## PbSi7C8 (Pm)
r2SCAN results
atomic volume: 11.2 Å3/atom

## CdMnTe2 (P3m1)
PET-OMat-S (machine-learned potential) results
remark: not the ground state
atomic volume: 34.1 Å3/atom